hafnium zirconium nitride (HfZr3N4) (#187) / DFT-PBEsol / computed band-gap energy: 0.0 eV
In2BPAs2 (#119) / SevenNet-0 (machine-learned potential) / heat of formation: 0.0 eV per atom
Heusler LuNi2Sn (Fm-3m) / vdW-DF-cx / heat of formation: -0.5 eV per atom
rocksalt strontium sulphide, +1.5% (001) biaxial strain, out-of-plane dimension fixed / DFT-PBEsol / mean NN distance: 2.984 Å / smallest first-neighbour distance of strontium: 2.984 Å / distance from Sr to its farthest first-shell neighbor: 3.029 Å
AlGaNAs (#156) / DFT-PBEsol / lattice constant a: 3.564 Å / length of lattice vector c: 5.981 Å / calculated density: 4.686 g/cm3 / mean NN distance: 2.059 Å
lanthanum oxide fluoride (#166), lattice parameters set to YOF values / HSE06@PBE / computed lowest direct bandgap: 6.409 eV
O3-NaRhO2 (R-3m) / revPBE (remark: doubtful) / harmonic average of the effective mass of holes over crystal directions: 6.335 m_0
wurtzite magnesium selenide, (0001) plane strained biaxially by +1% / DFT-PBEsol / min. optical phonon freq. at Γ (imag. as negative): 55.86 cm^-1 / orientation-averaged phonon thermal conductivity at 300 K: 17.49 W/(m K) / in-plane (⊥ c) lattice thermal conductivity at 300 K: 16.61 W/(m K) / c-axis phonon thermal conductivity κ_ph at T = 300 K: 19.27 W/(m K) / lattice thermal conductivity (κ_xx + κ_yy + κ_zz)/3 at 300 K with one isotope per element: 18.74 W/(m K)
rocksalt hafnium mononitride / DFT-PBEsol / room-temperature resistivity: 11 uOhm cm; vs observed: resistivity 33 μΩ cm (fcc)
hafnium vanadium nitride (HfV3N4) (#123) / SevenNet-0 (machine-learned potential) / heat of formation: -1.2 eV per atom
rubidium palladium carbide (Rb2PdC2) (#164), lattice parameters set to K2PdC2 values / DFT-PBEsol / mean NN distance: 2.097 Å / mean distance between the rubidium site and the 12 closest atoms: 3.359 Å
ZnO (F-43m), +2.4% biaxial strain in the (001) plane / DFT-PBEsol / energy relative to the unstrained structure: 3.795 meV per atom / average in-plane stress (tensile positive): 2.133 GPa